Calculated properties

RPBE//rev-vdW-DF2 gives the reaction Ni(tmeda)Cl2* + Al* → Ni(tmeda)Cl* + AlCl* on Al/Ni-terminated NiAl(110) (tmeda: tetramethylethylenediamine) (remark: this method puts whole depositions too far uphill) a reaction energy (each species adsorbed separately) of -1.99 eV. RPBE//rev-vdW-DF2 gives the CHCHCCCH2CHC* + O* → CCHCH2CCCHC* + OH* step on the (111) surface of Ir (remark: not checked against measurements) a reaction energy (each species adsorbed separately) of 0.52 eV. ωB97X-D3(BJ) gives gaseous B(SH)3 (name: tris(sulfanyl)borane) a Hirshfeld charge on the B atom of 0.03 e and a Hirshfeld charge on each sulfanyl ligand of -0.01 e. r2SCAN predicts that an In atom (bonded to 6 O; 3.79 Å from the defect) at an O vacancy (charge +2; the missing O was bonded to 3 In and 1 Ga; nearest metals In at 2.1 Å, In at 2.5 Å, In at 2.5 Å, Ga at 2.8 Å and Ga at 3.7 Å) in amorphous oxide with a metal composition of In:Ga:Zn = 3:2:1 (remark: not checked against measurements; a learned potential made the glass; without the cell's charged background, about 0.2 eV higher per unit of positive charge; with the core hole its sign may differ) has an initial-state In 1s binding-energy shift (relative to its element's mean in the defect-free film) of 0.05 eV and an initial-state In 1s binding-energy shift (relative to the same atom without the defect) of 0.04 eV. ωB97M-V//ωB97X-D3(BJ) predicts that Br⁺ fragment ion production via e⁻ + BBr2(SH) → BBr(SH) + Br⁺ + 2e⁻ in the gas phase (remark: not checked against measurements) has a thermochemical threshold energy at 0 K of 15.94 eV. RPBE//r2SCAN+rVV10 predicts that the reaction CH3* + H* → CH4(g) (recombinative desorption) at two neighbouring atoms of a step's edge (C-CH3 and C-H) on H-covered 4H-SiC(0001) with bilayer steps, apart from the reacting sites (2.62 nm² cell) (remark: not checked against measurements) has a reaction energy (to the separated products) of 2.39 eV. r2SCAN+rVV10 gives initially bare α-MoO3(010), after replacing 10.8 O per nm² by 2 F each (1.29 nm² cell) (remark: a rebuilt layer, which a real surface needn't reach; the slab may be too thin) a highest occupied level of the slab's upper half (relative to vacuum) of -8.53 eV and a lowest unoccupied level of the slab's upper half (relative to vacuum) of -6.26 eV. r2SCAN+rVV10//rev-vdW-DF2 predicts that the reaction Ti(N(CH3)2)2(C2H5)Cl* → Ti(N(CH3)2)2(C2H4)Cl* + H* on Al-terminated Al3Ti(110) (remark: this method puts whole depositions too far uphill) has a reaction energy (each species adsorbed separately) of 0.50 eV.